First-principles data

| formula | case | functional | remark | result |
|---|---|---|---|---|
| Si | Ir substitutional (Ir_{Si}), in its lowest form at each charge | HSE | the spin is unsure | lowest principal value of the elastic dipole (positive if it expands the crystal) (charge -1, Fermi level at the valence band top) -8.3 eV; middle principal value of the elastic dipole (positive if it expands the crystal) (charge -1, Fermi level at the valence band top) -7.2 eV; highest principal value of the elastic dipole (positive if it expands the crystal) (charge -1, Fermi level at the valence band top) 7.7 eV |
| gallium zinc oxide (amorphous, 1 Ga per 5 Zn) | O atom (bonded to 2 Ga and 1 Zn at 1.80 to 1.97 Å), defect-free, quenched sample 1 | r²SCAN | such values missed their lab check; a learned potential made the glass | quadrupole coupling C_Q of ¹⁷O 5.49 MHz; field-gradient asymmetry η 0.46 |
| single gas-phase pair of neutral In and Ta atoms | lowest electronic state found, relative to the separate atoms | scalar-relativistic PBE0 | not checked against measurements | interaction energy (0.4 Å apart) 7957.2 eV; interaction energy (0.45 Å apart) 5481.7 eV; interaction energy (0.5 Å apart) 3881.3 eV; interaction energy (0.6 Å apart) 2101.3 eV; interaction energy (0.7 Å apart) 1202.3 eV; interaction energy (0.8 Å apart) 704.8 eV |
| Si dangling bond back-bonded to three Si atoms near the HfSiO4/Si(001) interface | 0.6 Å into the Si from interface 1, the upper (001) face of Si against HfSiO4, total charge 0, reaction: Si• + HF → Si-F + H | r2SCAN+rVV10 | one path at one site in one model; the released atom ends up bonded, not free; more than one step, with one saddle converged; not checked against measurements | energy of the transition state relative to the neutral dangling bond alone and HF in the gas 0.59 eV |
| Y,Ce-codoped polar orthorhombic (Pca2_1) ZrO2 with Y on 6.25% and Ce on 3.12% of the cation sites and compensating vacancies on 1.56% of the O sites | stress-free, one quasi-random Zr29Y2CeO63 cell, uniform polarization reversal with the polar and spacer layers swapping roles | HSE06 on r2SCAN+rVV10 geometries | - | computed band gap (at the transition state) 3.81 eV |
| beta-Si3N4 | N antisite on the Si site (N_{Si}), net spin 1 μB at charge -2 and 0 μB at charge -3 | HISS | from an extrapolated curve; such barriers missed their lab check, and real ones can be far lower | classical capture barrier from the configuration-coordinate curves (hole capture at charge -3) 1.74 eV |
| wurtzite GaN with Sc on 41.7% of the cation sites, with the dopants filling whole columns along c | stress-free, Ga28Sc20N48 cell, single domain | GGA-PBEsol | not checked against measurements | elastic constant C11 265 GPa; elastic constant C12 141 GPa; elastic constant C13 122 GPa; elastic constant C33 204 GPa; elastic constant C44 74 GPa |
| RuAl(110) (clean surface) | N atom (in C4H11NSi; bonded to 2 C and Si, and to Al of the surface) of reacted SiH3(NEt2) (split into C4H11NSi (on Al and Ru) and 2 × H (on Ru)), coverage 1.00 per nm² | PBEsol ΔSCF on r2SCAN+rVV10 geometries | not checked against measurements; other products may be lower | core-level N 1s binding-energy shift (relative to N bonded to 2 C and Si in gaseous SiH3(NEt2), after adding the adsorbate-free surface's work function) -0.80 eV |